First-principles data

Calculations on interstitial B in zinc-blende AlP (space group F-43m) with r2SCAN (remark: this charge state isn't settled) yield a distance from the B atom to its nearest neighbour, P (charge -1) of 1.82 Å.
Calculations on B incorporated on the Ga sublattice in 3C-gallium monophosphide with r2SCAN yield a distance from the B atom to its nearest neighbour, P (charge 0) of 2.08 Å and a displacement of the B atom from the lattice site (charge 0) of 0.02 Å.